Computed values

Calculations on As2Mg2NaRb (space group P4mm) with r²SCAN+rVV10 yield an electron effective mass in the ab plane of 0.16 m_e and an electron effective mass along c of 0.22 m_e.
Calculations on C14H16N6O4 (space group P2_1) with r²SCAN+rVV10 yield a hole effective mass along the a axis of 1.1 m_e.